Computed values

* ZrO$_2$($\bar{1}$11) (monoclinic, hydroxylated, bridging OH at 4.5 nm⁻²), N atom (bonded to 2 C and Zr; one of 2 alike) of intact adsorbed Zr(NEtMe)4, adsorbate coverage of 0.75 per nm²: r2SCAN+rVV10 (remark: a bond of the surface opens) length of the N–C bond 1.45 Å, length of the N–Zr bond 2.09 Å, height relative to the topmost heavy atom of the surface before adsorption 3.5 Å
* Si$_3$N$_4$(0001) (β phase, NH$_2$: 6.0 nm⁻², NH: 6.0 nm⁻²), N atom (in a molecule with no bond to the surface; bonded to 2 C and Hf; one of 4 alike) of intact adsorbed Hf(NEt2)4, adsorbate coverage of 0.67 per nm²: r2SCAN+rVV10 length of the N–C bond 1.46 Å, length of the N–Hf bond 2.05 Å, height relative to the topmost heavy atom of the surface before adsorption 3.1 Å
* bare Pd(111), N atom (bonded to 2 C, and to Pd of the surface) of intact adsorbed pyridine, coverage 0.95 per nm²: r2SCAN+rVV10 length of the N–C bond 1.38 Å, N–Pd bond length to the surface 2.14 Å, height relative to the topmost heavy atom of the surface before adsorption 2.1 Å
* bare W(110), N atom (in C2H6N; bonded to 2 C, and to 2 W of the surface; one of 2 alike) of the adsorbed product of the step Ti(NMe2)3* → Ti(NMe2)2* + NMe2* (earlier: Ti(NMe2)4 dissociates at its bond to NMe2), coverage 0.88 per nm²: r2SCAN+rVV10 (remark: the product may have lower forms) length of the N–C bond 1.47 Å, minimum adsorbate–substrate bond length d(N–W) 2.18 Å, maximum N–W bond distance to the substrate 2.23 Å, height relative to the topmost heavy atom of the surface before adsorption 1.8 Å